Calculated properties

| crystal | theory | remark | result |
|---|---|---|---|
| rhombohedral bismuth selenide (0001)/silicon carbide (110) [F-43m] heterojunction | r²SCAN+rVV10 with HSE06 band edges | - | valence band offset E_v(Bi2Se3) − E_v(SiC) 0.50 eV |
| Ta3Co/a-SiO2 gate stack | DFT (r2SCAN) | a learned potential made the glass | WF_eff 3.905 eV; work function Φ of the detached electrode 4.032 eV |
| β-Al0.75Ga1.25O3/β-Al0.75In0.5Ga0.75O3 heterostructure, coherently strained to (010)-oriented β-Ga2O3 | a dielectric-dependent hybrid with spin–orbit coupling | this method failed a lab check: barrier for holes | valence band offset E_v(β-Al0.75Ga1.25O3) − E_v(β-Al0.75In0.5Ga0.75O3) -0.031 eV |
| tetragonal TaRu(101) on cubic lead telluride (100) | r²SCAN+rVV10 | this method failed a lab check: work of separation | work of separation 1.85 J/m^2 |